Computed values

According to r2SCAN, the (111) surface of Sc2Hf3Pt3Cu2Sn5 [C2] (remark: may be polar) has a γ_surf of 1.9 J/m².
According to r2SCAN+rVV10, trigonal ZnAlGe2Te5(0001) surface [P3m1] has a γ_surf of 0.2 J/m².
According to r2SCAN+rVV10, the (100) surface of CaYSi2Te6 [P21] (remark: perhaps lowered by a distortion) has a γ_surf of 0.4 J/m².
According to r2SCAN, tetragonal YAg8Al4(111) surface [I4/mmm] has a γ_surf of 1.2 J/m².
At the r2SCAN level, rhombohedral Y2OsIr3(21-31) surface [R-3m] shows a γ_surf of 2.2 J/m².
At the r2SCAN level, tetragonal NaLiO(001) surface [P4/nmm] shows a γ_surf of 0.5 J/m².
At the r2SCAN level, orthorhombic Sc2Ta3Ge4(111) surface [Pnma] shows a γ_surf of 1.9 J/m².
At the r2SCAN level, orthorhombic Y2Zn(210) surface [Pnma] shows a γ_surf of 1.2 J/m².
At the r2SCAN+rVV10 level, the (0001) surface of CsTi3Sn2Sb3 [P6/mmm] shows a γ_surf of 0.3 J/m².
At the r2SCAN+rVV10 level, tetragonal Ag2PbZnS4(101) surface [I-4] shows a γ_surf of 0.5 J/m².
At the r2SCAN level, triclinic Mo4Cr4Tc4Si23(001) surface [P1] (spin polarisation off) shows a γ_surf of 2.0 J/m².
At the r2SCAN level, the (118) surface of Sc2NiAl4Ge2 [I4/mmm] (no spin) shows a γ_surf of 1.2 J/m².